| formula | space group | case | functional | remark | result | measured |
|---|---|---|---|---|---|---|
| Cs2H2SSe | P-1 | P-1 order with 100% unlike pairs | DFT (PBEsol) | - | density 3.388 g/cm^3; average nearest-neighbor distance ⟨dNN⟩ 2.008 Å; a-axis lattice constant 7.260 Å; b 7.285 Å; unit-cell edge length c 7.795 Å | - |
| KCuSe | P6_3/mmc | - | MS2 | - | calculated minimum direct energy gap 0.440 eV | - |
| La4AgS7 | C2/m | +2.4% biaxial strain in the (010) plane, other dimensions held | DFT (PBEsol) | doubtful: a missing or small moment may come from starting with too little spin, or none | average DOS within approximately ±0.4 eV of the Fermi level 0.060 states/eV per atom | - |
| gamma-gallium monoselenide | R3m | +0.5% uniaxial strain along [11-20] | HSE06+D3 | - | unit-cell edge length c 24.51 Å; density 4.914 g/cm^3; average nearest-neighbor distance ⟨dNN⟩ 2.454 Å; min. Se–1NN distance 2.458 Å; maximum distance from Se to its first-shell neighbors 2.462 Å | unstrained GaSe (phase not stated): density 5.03 g/cm³ (298 K); unstrained GaSe (γ, R3m): a = 3.755, c = 23.92 Å |
| AgBiSb2Te4 | Fmmm | - | DFT (r2SCAN) | - | a-axis lattice constant 8.891 Å; b 8.911 Å; unit-cell edge length c 12.32 Å; density 7.285 g/cm^3; average nearest-neighbor distance ⟨dNN⟩ 3.059 Å | - |
| Ti6Zn2C | Fm-3m | - | DFT (r2SCAN) | - | density 5.235 g/cm^3; average nearest-neighbor distance ⟨dNN⟩ 2.251 Å; a-axis lattice constant 8.171 Å; average of the 12 shortest interatomic distances from the Zn site 2.889 Å | - |
| NbSn2Se2Te4 | P3m1 | - | DFT (PBEsol) | doubtful: it includes the strain energy of another functional's geometry | ΔEf -0.18 eV/atom | - |
| Sc3PtCu2Al3 | P-62m | - | DFT (r2SCAN) | - | density 5.832 g/cm^3; average nearest-neighbor distance ⟨dNN⟩ 2.649 Å; a-axis lattice constant 7.025 Å; unit-cell edge length c 3.584 Å; average of the 9 shortest interatomic distances from the Pt site 2.662 Å | - |
| Mn2B3 | Cmcm | spins alternating (001) planes | DFT (PBEsol) | - | density 6.239 g/cm^3; average nearest-neighbor distance ⟨dNN⟩ 1.889 Å | - |
| ZnTe | P6422 | at 4 GPa | TPSSh | - | calculated minimum direct energy gap 1.476 eV | ZnTe (F-43m) at ambient pressure: band gap 2.26 eV (298 K) |
| Nb3Zn2 | I4/mmm | - | hybrid DFT (HSE06) | - | average DOS within approximately ±0.2 eV of the Fermi level 0.604 states/eV per atom | - |
| Pt3Cu5 | I-4m2 | - | BEEF-vdW | - | average DOS within approximately ±0.2 eV of the Fermi level 0.511 states/eV per atom | - |
| Na2InFeO4 | P2/m | - | MACE-MPA-0 (machine-learned potential) | - | Debye characteristic temperature from elastic data 492.8 K | - |
| Cr3Rh13 | Amm2 | at 16 GPa | BLYP | - | average DOS within approximately ±0.4 eV of the Fermi level 1.127 states/eV per atom; spin polarisation in the vicinity of the Fermi level 5.51 % | - |
| Rb2CdPbTe4 | I-42m | - | BLYP+D3 | - | ΔEf -0.79 eV/atom | - |
| NaIn2I3 | Immm | - | GAM | - | aggregate shear-wave velocity VS 1.159 km/s; Debye characteristic temperature from elastic data 108.7 K | - |
| ordered In0.625Ga0.375As | Pmm2 | Pmm2 order with 54% unlike pairs | SCAN+rVV10 | - | calculated band gap 0.00 eV | - |
| YTi2Ru3 | P4/mmm | - | MS-B86bl | - | average DOS within approximately ±0.2 eV of the Fermi level 0.348 states/eV per atom | - |
| Pb4GeS2Se3 | R-3m | - | hybrid DFT (HSE06) | - | calculated band gap 0.68 eV | - |
| MnFe3PtNi3 | Cm | +2.4% shear strain between [010] and [001] | hybrid DFT (HSE06) | not the ground state | net magnetic moment μ 2.01 Bohr magnetons per atom | - |
| ZrRuCo4 | F-43m | -2% biaxial strain in the (001) plane | DFT (PBEsol) | - | net magnetic moment μ 1.04 Bohr magnetons per atom | - |
| Ag2MgSnSTe3 | Cc | on the lattice of Ag2CdSnSTe3 | DFT (PBEsol) | - | bulk modulus K 41 GPa | - |
| hexaindium heptasulfide | P2_1/m | -1.5% biaxial strain in the (010) plane | DFT (r2SCAN) | - | strain energy 2.969 meV per atom; avg. in-plane stress (+ = tension) -1.305 GPa | - |
| Lu2Co3NiSi4 | I2_12_12_1 | - | DFT (PBEsol) | - | average DOS within approximately ±0.4 eV of the Fermi level 0.640 states/eV per atom; energy relative to the C222 ordering 2.336 meV per atom | - |